DFT (r2SCAN) run on Pd6LaSi4 in #187 finished: Fermi velocity vF (rms) = 0.47 ×10⁶ m/s, Allen–Dynes logarithmically averaged phonon energy = 16 meV, Allen–Dynes root-mean-square phonon frequency ω2 = 22 meV, product λ⟨ω²⟩ of electron-phonon coupling strength and mean-square phonon energy = 170 meV², energy below which phonons contribute 50% of the EPC constant λ = 15 meV, high-energy cut-off of the phonon spectrum = 42 meV
DFT (r2SCAN) run on SnNi4Sc in #216 finished: Fermi velocity vF (rms) = 0.27 ×10⁶ m/s, Allen–Dynes logarithmically averaged phonon energy = 13 meV, Allen–Dynes root-mean-square phonon frequency ω2 = 18 meV, product λ⟨ω²⟩ of electron-phonon coupling strength and mean-square phonon energy = 120 meV², energy below which phonons contribute 50% of the EPC constant λ = 12 meV, high-energy cut-off of the phonon spectrum = 43 meV
DFT (r2SCAN) run on Sc4SbTe3 in #139 finished: Fermi velocity vF (rms) = 0.53 ×10⁶ m/s, Allen–Dynes logarithmically averaged phonon energy = 14 meV, Allen–Dynes root-mean-square phonon frequency ω2 = 16 meV, product λ⟨ω²⟩ of electron-phonon coupling strength and mean-square phonon energy = 100 meV², energy below which phonons contribute 50% of the EPC constant λ = 15 meV, high-energy cut-off of the phonon spectrum = 27 meV
PBEsol+SOC run on SnInCu in #216 finished: Fermi velocity vF (rms) = 1.15 ×10⁶ m/s, Allen–Dynes logarithmically averaged phonon energy = 11 meV, Allen–Dynes root-mean-square phonon frequency ω2 = 13 meV, product λ⟨ω²⟩ of electron-phonon coupling strength and mean-square phonon energy = 64 meV², energy below which phonons contribute 50% of the EPC constant λ = 12 meV, high-energy cut-off of the phonon spectrum = 22 meV
DFT (r2SCAN) run on Nb3B4 in #71 finished: Fermi velocity vF (rms) = 0.71 ×10⁶ m/s, Allen–Dynes logarithmically averaged phonon energy = 36 meV, Allen–Dynes root-mean-square phonon frequency ω2 = 46 meV, product λ⟨ω²⟩ of electron-phonon coupling strength and mean-square phonon energy = 760 meV², energy below which phonons contribute 50% of the EPC constant λ = 30 meV, high-energy cut-off of the phonon spectrum = 94 meV
DFT (r2SCAN) run on Hf3AlN in Cmcm finished: Fermi velocity vF (rms) = 0.46 ×10⁶ m/s, Allen–Dynes logarithmically averaged phonon energy = 18 meV, Allen–Dynes root-mean-square phonon frequency ω2 = 27 meV, product λ⟨ω²⟩ of electron-phonon coupling strength and mean-square phonon energy = 290 meV², energy below which phonons contribute 50% of the EPC constant λ = 15 meV, high-energy cut-off of the phonon spectrum = 66 meV
DFT (r2SCAN) run on L12 TiIr3 in Pm-3m finished: Fermi velocity vF (rms) = 0.52 ×10⁶ m/s, Allen–Dynes logarithmically averaged phonon energy = 18 meV, Allen–Dynes root-mean-square phonon frequency ω2 = 20 meV, product λ⟨ω²⟩ of electron-phonon coupling strength and mean-square phonon energy = 170 meV², energy below which phonons contribute 50% of the EPC constant λ = 18 meV, high-energy cut-off of the phonon spectrum = 34 meV
DFT (r2SCAN) run on Mo2N in Pmmn finished: Fermi velocity vF (rms) = 0.51 ×10⁶ m/s, Allen–Dynes logarithmically averaged phonon energy = 26 meV, Allen–Dynes root-mean-square phonon frequency ω2 = 33 meV, product λ⟨ω²⟩ of electron-phonon coupling strength and mean-square phonon energy = 480 meV², energy below which phonons contribute 50% of the EPC constant λ = 25 meV, high-energy cut-off of the phonon spectrum = 79 meV